{"compound": "Nb3TeI7", "space_group": "P3m1", "method": "r²SCAN+D3(BJ)", "volume per atom [A^3/atom]": 32.1}